Calculated properties

| formula | symmetry | system | theory | remark | result | measured |
|---|---|---|---|---|---|---|
| Al6CaCu4Sr | P6/mmm, no. 191 | - | vdW-DF3-opt1 | doubtful | DOS near E_F (about ±0.4 eV) 0.322 states/eV per atom | - |
| Al2Ca2Ga | C2/m, no. 12 | - | PBEsol | - | DOS near E_F (about ±0.4 eV) 0.479 states/eV per atom | - |
| TaNi5 | F-43m | neutral Ni vacancy (16-fold site), 24-atom cell | TM | - | DOS near E_F (about ±0.4 eV) 0.860 states/eV per atom | - |
| CuRuTa | I4mm, no. 107 | Pt dopant on a Ru site, 1/9 substitution | LDA | - | DOS near E_F (about ±0.4 eV) 0.656 states/eV per atom | - |
| W2Ir3Co3 | P-6m2 | - | r2SCAN | - | DOS near E_F (about ±0.4 eV) 0.538 states/eV per atom; spin polarisation of the electronic states near the Fermi level -7.49 %; maximum local spin moment 1.393 μB | - |
| Cu2Ta | P6/mmm, no. 191 | Hf dopant on a Ta site, 1/12 substitution | SG4 | - | DOS near E_F (about ±0.4 eV) 0.316 states/eV per atom | - |
| Hf3Zr5N8 | P-1 | neutral N vacancy (site 2 of 4), 32-atom cell | r2SCAN+SOC | - | DOS near E_F (about ±0.4 eV) 0.313 states/eV per atom | - |
| PtNi5Ga2 | I4/mmm | - | r2SCAN | - | DOS near E_F (about ±0.4 eV) 0.626 states/eV per atom; spin polarisation of the electronic states near the Fermi level -52.74 %; maximum local spin moment 0.471 μB | - |
| Sr2PtAl | R3m | neutral Sr interstitial, 28-atom cell | PBEsol | - | DOS near E_F (about ±0.4 eV) 0.825 states/eV per atom | - |
| Au2Mn | Pnma, no. 62 | - | AM05 | - | DOS near E_F (about ±0.4 eV) 0.546 states/eV per atom; maximum local spin moment 3.843 μB | Au2Mn (CaC2 type, I4/mmm): ordered moment 3 μB (for Mn) |
| O6OsSr3 | P-1, no. 2 | neutral Sr-site vacancy (5-fold site), 30 atoms/cell | PBEsol | doubtful: the cell, or its vacuum, may be too small for this result | DOS near E_F (about ±0.4 eV) 0.482 states/eV per atom | - |
| V2FeIr9 | P4/mmm | neutral Ir vacancy (site 2 of 4), 48-atom cell | BEEF-vdW | not the ground state | DOS near E_F (about ±0.4 eV) 0.821 states/eV per atom; spin polarisation of the electronic states near the Fermi level 2.93 %; maximum local spin moment 2.802 μB | - |
| Ru3Ta4W | I4/mmm, no. 139 | - | PBEsol | - | DOS near E_F (about ±0.4 eV) 0.865 states/eV per atom | - |
| C4MoTaZr2 | P1, no. 1 | Sc dopant on a Ta site, 1/4 substitution | MS0 | - | DOS near E_F (about ±0.4 eV) 0.341 states/eV per atom | - |
| cubic perovskite BaMoO3 | Pm-3m | - | AM05 | - | DOS near E_F (about ±0.4 eV) 0.382 states/eV per atom | - |
| Al6NbV | P4/mmm, no. 123 | neutral Al-site vacancy (next to 8 Al, 2 Nb and 2 V), 32 atoms/cell | r2SCAN+SOC | - | DOS near E_F (about ±0.4 eV) 0.411 states/eV per atom | - |
| Ag3Pd3InSb | Imm2 | - | MS-PBEl | - | DOS near E_F (about ±0.4 eV) 0.386 states/eV per atom | - |
| AuMgNNi2 | P4/mmm, no. 123 | - | r2SCAN | - | DOS near E_F (about ±0.4 eV) 0.610 states/eV per atom | - |
| GaPd4SnZn2 | P4/mmm, no. 123 | Ni dopant on a Zn site (14-fold site), 1/8 substitution | r2SCAN+rVV10 | - | DOS near E_F (about ±0.4 eV) 0.397 states/eV per atom | - |
| Ir4MgSb3Sr2 | P-4m2, no. 115 | - | r2SCAN | - | DOS near E_F (about ±0.4 eV) 0.489 states/eV per atom | - |
| Ir2NpSi2 | P4/nmm, no. 129 | neutral Ir on the Np site, 40 atoms/cell | PBEsol | not the ground state | DOS near E_F (about ±0.4 eV) 1.457 states/eV per atom; spin polarisation of the electronic states near the Fermi level 66.43 %; total spin moment m_s of the cell 24.18 μB; maximum local spin moment 3.410 μB | - |
| Pt5SSe5Te4 | P3m1, no. 156 | Bi dopant on a Se site (site 2 of 5), 1/15 substitution | HSE06+D3(BJ) | - | DOS near E_F (about ±0.4 eV) 0.235 states/eV per atom | - |
| InNb5 | P4/mmm, no. 123 | neutral In-site vacancy, 24 atoms/cell | LDA | - | DOS near E_F (about ±0.4 eV) 0.952 states/eV per atom | - |
| Nb4Ti4Zn | I4/mmm, no. 139 | - | optB88-vdW | - | DOS near E_F (about ±0.4 eV) 1.253 states/eV per atom | - |